Calculated properties

## alpha-quartz silica [P3_221]
rigid-ion Morse (force field) results
ΔE (vs. Cmce phase): -97.45 meV/atom

## body-centered cubic gallium [Im-3m]
DFT-PBE results
remark: doubtful: it includes the strain energy of another functional's geometry
ΔE (vs. Cmce phase): 44.06 meV/atom

## SnBi [P63/mmc]
DFT-PBEsol results
remark: doubtful: it includes the strain energy of another functional's geometry
ΔE (vs. Cmce phase): 39.18 meV/atom

## alpha-SnO [P4/nmm]
DFT-r2SCAN results
remark: doubtful: it includes the strain energy of another functional's geometry
ΔE (vs. Cmce phase): -146.0 meV/atom

## zirconium ditelluride (ZrTe2) [Pa-3]
PBE+D3(BJ) results
ΔE (vs. Cmce phase): 269.5 meV/atom